At the MS-PBEl level, an In dopant on a Ti site in corundum-type Ti<sub>2</sub>O<sub>3</sub> (No. 167) (substitution level 1/16) shows a density of states within about 0.4 eV of the Fermi level of 0.442 states/eV per atom.
At the optPBE-vdW level, an Ag dopant on a Si site in SiO<sub>2</sub> (No. 229) (substitution level 1/8) shows a net spin moment of the cell of 1 μB and a largest spin moment on one atom of 0.316 μB.